tetragonal KMg4Sb3 [P4/mmm]; PBEsol; incompressibility 23 GPa
rhombohedral SrAl2HfO6 [R3]; PBEsol; incompressibility 166 GPa
rhombohedral CdSc4P4S [R3m]; PBEsol; incompressibility 65 GPa
tetragonal ordered Ga0.8Al0.2As [I-4]; PBEsol; incompressibility 70 GPa
hexagonal TiPdAl [P63/mmc]; PET-OMAD-S (machine-learned potential); incompressibility 143 GPa
tetragonal ZrTi2Ru3 [P4/mmm]; HSE06; incompressibility 226 GPa
orthorhombic Al3SbTe2 [Immm]; PBEsol; incompressibility 64 GPa
Po3Se4S2 [P1]; rVV10; incompressibility 33 GPa